| compound | symmetry | method | volume [Å3/atom] |
|---|---|---|---|
| La3Al | Pm-3m | PBE | 30.9 |